{"formula": "diamond cubic Si", "sg": "Fd-3m", "case": "interstitial As, charge 0, spin 1/2, about Cs symmetry, nucleus: Si with 4 Si at 2.32 to 2.36 Å, 4.72 Å from the atom with the most spin, mean of 2 alike", "xc": "hybrid DFT (HSE06)", "remark": "the isotropic part lacks core polarization", "²⁹Si HFC Axx (principal value of smallest magnitude) [MHz]": -40.9, "²⁹Si hyperfine parameter A2 (principal values ordered by magnitude) [MHz]": -41.6, "silicon-29 hyperfine interaction along the principal axis of strongest coupling [MHz]": -54.4}
{"formula": "4H-SiC", "case": "arsenic–hydrogen complex (As_Si–H_i), 4H polytype, charge +1, spin 1/2, on the quasi-cubic site of Si, about Cs symmetry, nucleus: Si with 4 C at 1.87 Å and 1 H at 1.94 Å, 3.26 Å from the atom with the most spin", "xc": "hybrid DFT (HSE06)", "remark": "this charge is never the stable one; the isotropic part lacks core polarization", "²⁹Si HFC Axx (principal value of smallest magnitude) [MHz]": -40.4, "²⁹Si hyperfine parameter A2 (principal values ordered by magnitude) [MHz]": -41.1, "silicon-29 hyperfine interaction along the principal axis of strongest coupling [MHz]": -49.3}
{"formula": "bixbyite In2O3", "sg": "Ia-3", "case": "nitrogen–silicon complex (N_O–Si_In), charge +1, spin 1/2, on the In site with 6 O at a mean 2.19 Å, about C1 symmetry, nucleus: Si with 4 O at 1.68 to 1.69 Å, part of the defect, 2.82 Å from the atom with the most spin", "xc": "hybrid DFT (HSE06)", "remark": "this charge is never the stable one; the isotropic part lacks core polarization", "²⁹Si HFC Axx (principal value of smallest magnitude) [MHz]": 6.37, "²⁹Si hyperfine parameter A2 (principal values ordered by magnitude) [MHz]": 7.29, "silicon-29 hyperfine interaction along the principal axis of strongest coupling [MHz]": 7.39}
{"formula": "β-Si3N4", "case": "germanium-on-silicon substitution (Ge_Si), charge -1, spin 1/2, about Cs symmetry, nucleus: Si with 4 N at 1.70 to 1.75 Å, 3.15 Å from the atom with the most spin", "xc": "hybrid DFT (HSE06)", "remark": "this charge is never the stable one; the isotropic part lacks core polarization", "²⁹Si HFC Axx (principal value of smallest magnitude) [MHz]": -19.5, "²⁹Si hyperfine parameter A2 (principal values ordered by magnitude) [MHz]": -19.6, "silicon-29 hyperfine interaction along the principal axis of strongest coupling [MHz]": -22.9}
{"formula": "α-quartz SiO2", "sg": "P3_221", "case": "arsenic–nitrogen complex (As_Si–N_O), charge +1, spin 1/2, about C1 symmetry, nucleus: Si with 3 O at 1.59 to 1.60 Å and 1 N at 1.76 Å, 1.76 Å from the atom with the most spin", "xc": "hybrid DFT (HSE06)", "remark": "the isotropic part lacks core polarization", "²⁹Si HFC Axx (principal value of smallest magnitude) [MHz]": 30.8, "²⁹Si hyperfine parameter A2 (principal values ordered by magnitude) [MHz]": 31.4, "silicon-29 hyperfine interaction along the principal axis of strongest coupling [MHz]": 31.7}
{"formula": "zinc-blende Si0.5Ge0.5", "case": "vacancy–hydrogen complex (Va_Si–H_i), an ordered alloy, charge 0, spin 1/2, about Cs symmetry, nucleus: Si with 4 Ge at 2.39 to 2.42 Å, 5.96 Å from the atom with the most spin, mean of 2 alike", "xc": "hybrid DFT (HSE06)", "remark": "the isotropic part lacks core polarization", "²⁹Si HFC Axx (principal value of smallest magnitude) [MHz]": -12.9, "²⁹Si hyperfine parameter A2 (principal values ordered by magnitude) [MHz]": -13.2, "silicon-29 hyperfine interaction along the principal axis of strongest coupling [MHz]": -24.0}
{"formula": "Si2N2O", "sg": "Cmc21", "case": "Cu on Si's site, charge 0, spin 3/2, about C1 symmetry, nucleus: Si with 1 O at 1.61 Å and 3 N at 1.71 to 1.77 Å, 3.16 Å from the atom with the most spin", "xc": "hybrid DFT (HSE06)", "remark": "the isotropic part lacks core polarization", "²⁹Si HFC Axx (principal value of smallest magnitude) [MHz]": 7.12, "²⁹Si hyperfine parameter A2 (principal values ordered by magnitude) [MHz]": 8.08, "silicon-29 hyperfine interaction along the principal axis of strongest coupling [MHz]": 8.64}